HSE06 on r²SCAN geometries gives a Zn atom (neighbours O at 1.95, 2.00 and 2.32 Å; H at 1.56 Å; nearest metal Zn at 2.77 Å; 1.56 Å from the defect) at an O vacancy holding one H (charge -1; as H on metal; the missing O was bonded to 1 Ga and 2 Zn; nearest metals Zn at 1.5 Å, Ga at 1.6 Å, Zn at 1.9 Å, Ga at 3.2 Å and Zn at 3.2 Å) in a-Ga-Zn-O (cation ratio Ga:Zn = 1:2) (remark: such values missed their lab check; a learned potential made the glass; metals trap two of the electrons, and in HSE06 such forms are almost never as stable as charge +1; the sign means little, as η is near 1) a ⁶⁷Zn quadrupolar coupling constant C_Q of -36.5 MHz and a quadrupolar asymmetry parameter η$_{Q}$ of 0.99.

LAK on r²SCAN geometries predicts that a Zn atom (bonded to 4 O; 3.40 Å from the defect) at an O vacancy (charge +2; the missing O was bonded to 2 Ga and 1 Zn; nearest metals Zn at 1.8 Å, Ga at 2.0 Å, Ga at 2.4 Å, Ga at 3.0 Å and Zn at 3.2 Å) in a-Ga-Zn-O (cation ratio Ga:Zn = 1:1) (remark: such values missed their lab check; a learned potential made the glass) has a ⁶⁷Zn quadrupolar coupling constant C_Q of 23.2 MHz.

HSE06 on r²SCAN geometries gives a Zn atom (bonded to 4 O at 1.93 to 2.00 Å) in amorphous multicomponent oxide with In, Ga and Zn cations in a mole ratio of 1:3:6 (pristine, quenched model 7) (remark: such values missed their lab check; a learned potential made the glass) a ⁶⁷Zn quadrupolar coupling constant C_Q of -15.1 MHz.

r2SCAN gives a Zn atom (bonded to 4 O at 1.93 to 2.09 Å) in a-Ga-Zn-O (cation ratio Ga:Zn = 1:5) (pristine, quenched model 4) (remark: such values missed their lab check; a learned potential made the glass) a ⁶⁷Zn quadrupolar coupling constant C_Q of 27.0 MHz and a quadrupolar asymmetry parameter η$_{Q}$ of 0.67.